Calculations on the V_Al–F complex in Ir-Al compound IrAl (space group Pm-3m) with PBEsol on rescaled r2SCAN geometries (remark: not checked against measurements; the real crystal is probably full of vacancies, unlike this ideal one) yield a base-10 logarithm of the number of vacancies per host atom needed to bind half of the fluorine atoms at 100 °C of -28.2, a base-10 logarithm of the number of vacancies per host atom needed to bind half of the fluorine atoms at 400 °C of -15.6 and a base-10 logarithm of the number of vacancies per host atom needed to bind half of the fluorine atoms at 800 °C of -9.8.